First-principles data

Calculations on the initial uptake of HfCl4 after the inhibitor pyridine (100 Pa; a layer with a one-molecule gap in each cell wherever it stays) on uncovered Cu(111) compared with hydroxyl-covered monoclinic ZrO2(-111), bridging OH density 4.5 nm⁻² (precursor at 10 Pa) with transition-state theory on rev-vdW-DF2//r²SCAN+rVV10 (no better than guessing on published processes) (remark: this method missed its lab check on sticking probabilities; first steps on ideal surfaces, not a film's selectivity; the limits are for a further step that takes 1 s or no time; this approach missed its lab check on selectivity; uptake on Cu(111) is rough; uptake on ZrO2 may be too high) yield a lower bound on log10 of the ratio of uptake rates, Cu(111) to ZrO2, at 150 °C of -8.8, a lower bound on log10 of the ratio of uptake rates, Cu(111) to ZrO2, at 250 °C of -10.2, a lower bound on log10 of the ratio of uptake rates, Cu(111) to ZrO2, at 350 °C of -11.1, an upper limit of log10 of the uptake rate on Cu(111) over that on ZrO2 at 150 °C of 0.0, an upper limit of log10 of the uptake rate on Cu(111) over that on ZrO2 at 250 °C of 0.0 and an upper limit of log10 of the uptake rate on Cu(111) over that on ZrO2 at 350 °C of -0.1.